Within r2SCAN, KSrZrNbO6 (F-43m, No. 216) is found to have a cell length a of 8.154 Å, a ρ of 4.984 g/cm³ and a mean nearest-neighbour distance of 2.177 Å.